Calculations on an interfacial Si dangling bond with two Si and one O neighbours at SiO$_2$ on Si$_{0.75}$Ge$_{0.25}$(001) coherently strained to Si (0.7 Å into the Si0.75Ge0.25 from interface 2, total charge 0, reaction: Si-H + HF → Si-F + H2) with RPBE + transition-state theory with a kT/h prefactor (remark: one path at one site in one model; an end point may not be fully relaxed; the products have a lower arrangement; not checked against measurements) yield a log10(k$_{rev}$/s⁻¹) with zero-point energy correction at 125 °C of -2.9 and a log10(k$_{rev}$/s⁻¹) with zero-point energy correction at 400 °C of 3.8. With r2SCAN + transition-state theory with a kT/h prefactor, we obtain for an As DB (AsGaIn back-bonded) near Al$_2$O$_3$/In$_{0.5}$Ga$_{0.5}$As(001) with As termination (1.3 Å into the In0.5Ga0.5As from interface 1, the upper As-terminated (001) face of In0.5Ga0.5As against Al2O3, total charge 0, reaction: As• + H2O → As-OH + H) (remark: one path at one site in one model; the released atom ends up bonded, not free; an end point may not be fully relaxed; more than one step, with one saddle converged; not checked against measurements) a log10(k$_{rev}$/s⁻¹) with zero-point energy correction at 125 °C of 9.5 and a log10(k$_{rev}$/s⁻¹) with zero-point energy correction at 400 °C of 11.1. With r2SCAN + transition-state theory with a kT/h prefactor, we obtain for regular network O atom close to the interface of amorphous HfO$_2$ on amorphous InGaZnO$_4$ (1.8 Å into the amorphous HfO2 from interface 1, total charge +1, reaction: O-H → H on another O, sought towards the channel's middle) (remark: one path at one site in one model; not checked against measurements) a log10(k$_{rev}$/s⁻¹) with zero-point energy correction at 125 °C of 8.1 and a log10(k$_{rev}$/s⁻¹) with zero-point energy correction at 400 °C of 10.3. Calculations on V_O near the a-SiO$_2$/a-InGaZnO$_4$ interface, model 2 (1.2 Å into the amorphous InGaZnO4 from interface 1, total charge +1, reaction: H in the O vacancy → the vacancy + H on a nearby anion) with HSE06 + transition-state theory with a kT/h prefactor (remark: one path at one site in one model; the products have a lower arrangement; not checked against measurements) yield a log10(k$_{rev}$/s⁻¹) with zero-point energy correction at 125 °C of 6.2 and a log10(k$_{rev}$/s⁻¹) with zero-point energy correction at 400 °C of 9.2. With HISS + transition-state theory with a kT/h prefactor, we obtain for a threefold-coordinated Si with two C and one N neighbours and an unpaired dangling bond, near the nitrided SiO₂/4H-SiC(112̄0) interface (0.6 Å into the 4H-SiC from interface 1, total charge 0, reaction: Si-H + HF → Si-F + H2) (remark: one path at one site in one model; an end point may not be fully relaxed; the products have a lower arrangement; not checked against measurements) a log10(k$_{rev}$/s⁻¹) with zero-point energy correction at 125 °C of -11.9 and a log10(k$_{rev}$/s⁻¹) with zero-point energy correction at 400 °C of -1.5. Calculations on O vacancy close to the Al$_{0.25}$Ga$_{0.75}$N(0001)/Al$_2$O$_3$ interface (0.8 Å into the amorphous Al2O3 from interface 1, the Ga face, (0001), of Al0.25Ga0.75N against Al2O3, total charge 0, reaction: the O vacancy + H2 → 2 H on its cations) with HSE06 + transition-state theory with a kT/h prefactor (remark: one path at one site in one model; an end point may not be fully relaxed; more than one step, with one saddle converged; the path dips below its end; the products have a lower arrangement; not checked against measurements) yield a log10(k$_{rev}$/s⁻¹) with zero-point energy correction at 125 °C of 2.2 and a log10(k$_{rev}$/s⁻¹) with zero-point energy correction at 400 °C of 6.8. With HISS + transition-state theory with a kT/h prefactor, we obtain for a regular O site near the a-Al$_2$O$_3$/bixbyite In$_2$O$_3$(001) interface (0.0 Å into the amorphous Al2O3 from interface 2, total charge +1, reaction: O-H → H on another O, sought towards the channel's middle) (remark: one path at one site in one model; the products have a lower arrangement; not checked against measurements) a log10(k$_{rev}$/s⁻¹) with zero-point energy correction at 125 °C of 2.5 and a log10(k$_{rev}$/s⁻¹) with zero-point energy correction at 400 °C of 7.0. With r2SCAN + transition-state theory with a kT/h prefactor, we obtain for regular network O atom close to the interface of amorphous Al$_2$O$_3$ on amorphous InGaZnO$_4$ (2.5 Å into the amorphous InGaZnO4 from interface 2, total charge +1, reaction: O-H → H on another O, sought towards the channel's middle) (remark: one path at one site in one model; not checked against measurements) a log10(k$_{rev}$/s⁻¹) with zero-point energy correction at 125 °C of 7.5 and a log10(k$_{rev}$/s⁻¹) with zero-point energy correction at 400 °C of 10.0.